Compound	Space group	Case	Functional	Volume [Å³/atom]
Si3Ge3Sn2	Pc, #7	2 + 2 superlattice	r2SCAN meta-GGA	25
Ga3AlSb2As2	Amm2, #38	1 + 1 superlattice	PET-MAD-S 1.6 (machine-learned potential)	26